Calculated properties

single gas-phase pair of neutral Li and Zn atoms, lowest electronic state found, spin-unrestricted by scalar-relativistic Hartree-Fock (remark: unlike r2SCAN's) → 2M_S at R = 0.6 Å 3, 2M_S at R = 0.7 Å 3
single gas-phase pair of neutral Al and Ar atoms, lowest electronic state found, spin-unrestricted by scalar-relativistic r²SCAN → 2M_S at R = 0.4 Å 1, 2M_S at R = 0.45 Å 3, 2M_S at R = 0.5 Å 3, 2M_S at R = 0.6 Å 1, 2M_S at R = 0.7 Å 1, 2M_S at R = 0.8 Å 1
isolated neutral Tc–Tc diatomic system, lowest electronic state found, spin-unrestricted by scalar-relativistic r²SCAN → 2M_S at R = 0.9 Å 2, 2M_S at R = 1 Å 2, 2M_S at R = 1.2 Å 2, 2M_S at R = 1.3 Å 2, 2M_S at R = 1.4 Å 2, 2M_S at R = 1.5 Å 2
single gas-phase pair of neutral Be and Lu atoms, lowest electronic state found, spin-unrestricted by scalar-relativistic Hartree-Fock (remark: unlike r2SCAN's) → 2M_S at R = 0.4 Å 3, 2M_S at R = 1.4 Å 3, 2M_S at R = 1.5 Å 3, 2M_S at R = 1.6 Å 3, 2M_S at R = 2 Å 1, 2M_S at R = 2.2 Å 1
single gas-phase pair of neutral Y and Ru atoms, lowest electronic state found, spin-unrestricted by scalar-relativistic r²SCAN → 2M_S at R = 0.8 Å 1, 2M_S at R = 0.9 Å 1, 2M_S at R = 1 Å 1, 2M_S at R = 1.1 Å 1, 2M_S at R = 1.2 Å 1, 2M_S at R = 1.3 Å 1
single gas-phase pair of neutral Ga and Au atoms, lowest electronic state found, spin-unrestricted by scalar-relativistic r²SCAN → 2M_S at R = 0.35 Å 2, 2M_S at R = 0.4 Å 2, 2M_S at R = 0.45 Å 2, 2M_S at R = 0.5 Å 2, 2M_S at R = 0.6 Å 2, 2M_S at R = 0.7 Å 2
single gas-phase pair of neutral Be and Ta atoms, lowest electronic state found, spin-unrestricted by scalar-relativistic r²SCAN → 2M_S at R = 1 Å 1, 2M_S at R = 1.1 Å 1, 2M_S at R = 1.2 Å 1, 2M_S at R = 1.3 Å 1, 2M_S at R = 1.4 Å 1, 2M_S at R = 1.5 Å 1
an isolated pair of neutral Ne and K atoms, lowest electronic state found, spin-unrestricted by scalar-relativistic r²SCAN → 2M_S at R = 0.125 Å 1, 2M_S at R = 0.15 Å 1, 2M_S at R = 0.2 Å 1, 2M_S at R = 0.25 Å 1, 2M_S at R = 0.3 Å 1, 2M_S at R = 0.35 Å 1
single gas-phase pair of neutral Be and Cd atoms, lowest electronic state found, spin-unrestricted by scalar-relativistic r²SCAN → 2M_S at R = 0.9 Å 2, 2M_S at R = 1 Å 2, 2M_S at R = 1.1 Å 2, 2M_S at R = 1.2 Å 2, 2M_S at R = 1.3 Å 2, 2M_S at R = 1.4 Å 2
an isolated pair of neutral K and Pb atoms, lowest electronic state found, spin-unrestricted by scalar-relativistic r²SCAN → 2M_S at R = 2.2 Å 3, 2M_S at R = 2.4 Å 3, 2M_S at R = 2.6 Å 3, 2M_S at R = 2.8 Å 3
an isolated pair of neutral K and Tc atoms, lowest electronic state found, spin-unrestricted by scalar-relativistic PBE0 (remark: unlike r2SCAN's) → 2M_S at R = 1.5 Å 2, 2M_S at R = 1.6 Å 2, 2M_S at R = 2 Å 2
an isolated pair of neutral Si and Cr atoms, lowest electronic state found, spin-unrestricted by scalar-relativistic r²SCAN → 2M_S at R = 0.15 Å 0.00, 2M_S at R = 0.2 Å 0.00, 2M_S at R = 0.25 Å 0.00, 2M_S at R = 0.3 Å 2, 2M_S at R = 0.35 Å 0.00, 2M_S at R = 0.4 Å 0.00
single gas-phase pair of neutral H and La atoms, lowest electronic state found, spin-unrestricted by scalar-relativistic LDA (remark: unlike r2SCAN's) → 2M_S at R = 1.4 Å 0.00, 2M_S at R = 1.5 Å 0.00, 2M_S at R = 1.6 Å 0.00
an isolated pair of neutral Cl and Ir atoms, lowest electronic state found, spin-unrestricted by scalar-relativistic r²SCAN → 2M_S at R = 1.3 Å 2, 2M_S at R = 1.4 Å 2, 2M_S at R = 1.5 Å 2, 2M_S at R = 1.6 Å 2, 2M_S at R = 1.8 Å 2, 2M_S at R = 2 Å 2
single gas-phase pair of neutral K and Lu atoms, lowest electronic state found, spin-unrestricted by scalar-relativistic PBE0 (remark: unlike r2SCAN's) → 2M_S at R = 0.4 Å 0.00, 2M_S at R = 1.1 Å 2, 2M_S at R = 1.2 Å 2, 2M_S at R = 1.3 Å 2, 2M_S at R = 1.4 Å 2
single gas-phase pair of neutral Ni and Hg atoms, lowest electronic state found, spin-unrestricted by scalar-relativistic r²SCAN (remark: spin-contaminated, so the true ground state's may differ) → 2M_S at R = 1.8 Å 0.00
single gas-phase pair of neutral Sc and Te atoms, lowest electronic state found, spin-unrestricted by scalar-relativistic CCSD(T) (remark: unlike r2SCAN's) → 2M_S at R = 1.5 Å 1
single gas-phase pair of neutral Tl and Bi atoms, lowest electronic state found, spin-unrestricted by scalar-relativistic r²SCAN → 2M_S at R = 1.1 Å 0.00, 2M_S at R = 1.2 Å 0.00, 2M_S at R = 1.3 Å 0.00, 2M_S at R = 1.4 Å 0.00, 2M_S at R = 1.5 Å 0.00, 2M_S at R = 1.6 Å 0.00
single gas-phase pair of neutral Si and Tl atoms, lowest electronic state found, spin-unrestricted by scalar-relativistic MP2 (remark: unlike r2SCAN's) → 2M_S at R = 2 Å 1
single gas-phase pair of neutral Br and In atoms, lowest electronic state found, spin-unrestricted by scalar-relativistic MP2 (remark: unlike r2SCAN's) → 2M_S at R = 0.6 Å 0.00
single gas-phase pair of neutral Sc and Ti atoms, lowest electronic state found, spin-unrestricted by scalar-relativistic CCSD(T) (remark: unlike r2SCAN's) → 2M_S at R = 1.2 Å 1
single gas-phase pair of neutral Kr and W atoms, lowest electronic state found, spin-unrestricted by scalar-relativistic r²SCAN → 2M_S at R = 1.4 Å 4, 2M_S at R = 1.5 Å 4, 2M_S at R = 1.6 Å 4, 2M_S at R = 1.8 Å 4, 2M_S at R = 2 Å 4, 2M_S at R = 2.2 Å 6
an isolated pair of neutral F and Al atoms, lowest electronic state found, spin-unrestricted by scalar-relativistic MP2 (remark: unlike r2SCAN's) → 2M_S at R = 0.1 Å 4
single gas-phase pair of neutral Ar and Cd atoms, lowest electronic state found, spin-unrestricted by scalar-relativistic LDA (remark: unlike r2SCAN's) → 2M_S at R = 0.4 Å 2
an isolated pair of neutral Be and Ar atoms, lowest electronic state found, spin-unrestricted by scalar-relativistic r²SCAN → 2M_S at R = 2.2 Å 0.00, 2M_S at R = 2.4 Å 0.00, 2M_S at R = 2.6 Å 0.00, 2M_S at R = 2.8 Å 0.00, 2M_S at R = 3 Å 0.00, 2M_S at R = 3.25 Å 0.00
an isolated pair of neutral Mn and Rb atoms, lowest electronic state found, spin-unrestricted by scalar-relativistic ωB97M-V (remark: unlike r2SCAN's) → 2M_S at R = 0.35 Å 2, 2M_S at R = 1.4 Å 2, 2M_S at R = 3 Å 6
single gas-phase pair of neutral Ne and Br atoms, lowest electronic state found, spin-unrestricted by scalar-relativistic r²SCAN → 2M_S at R = 2.8 Å 1
an isolated pair of neutral Mg and Ru atoms, lowest electronic state found, spin-unrestricted by scalar-relativistic PBE0 (remark: unlike r2SCAN's) → 2M_S at R = 0.3 Å 0.00, 2M_S at R = 0.7 Å 4
single gas-phase pair of neutral N and Pt atoms, lowest electronic state found, spin-unrestricted by scalar-relativistic Hartree-Fock (remark: unlike r2SCAN's) → 2M_S at R = 1.5 Å 3
single gas-phase pair of neutral S and Co atoms, lowest electronic state found, spin-unrestricted by scalar-relativistic r²SCAN (remark: spin-contaminated, so the true ground state's may differ) → 2M_S at R = 0.35 Å 1
single gas-phase pair of neutral Sn and Hf atoms, lowest electronic state found, spin-unrestricted by scalar-relativistic Hartree-Fock (remark: unlike r2SCAN's) → 2M_S at R = 2.2 Å 2, 2M_S at R = 2.4 Å 4
single gas-phase pair of neutral Cr and Ga atoms, lowest electronic state found, spin-unrestricted by scalar-relativistic MP2 (remark: less sure, as one determinant describes the pair poorly; unlike r2SCAN's) → 2M_S at R = 1.2 Å 1